Calculated properties

| formula | space group | method | remark | result |
|---|---|---|---|---|
| Ag2 Ca3 Mg1 | P4/mmm | r2SCAN | - | resistivity times mean free path, ρλ (along c) 12.15 10⁻¹⁶ Ω m² |
| Cd1 Mg2 Se4 Te2 Zn3 | P1 | vdW-DF-cx | doubtful: it includes the strain energy of another functional's geometry | energy of mixing from MgZn2Se2Te and MgCd2Se2Te in the Cm structure 0.088 meV/atom |
| C3 Hf2 Nb1 | P-3m1 | MS-B86bl | - | volume 12 Å³ per atom |
| Al1 Hg1 Sc1 Zn1 | F-43m | PBEsol+SOC | without LO-TO splitting | highest zone-center phonon 198 cm⁻¹ |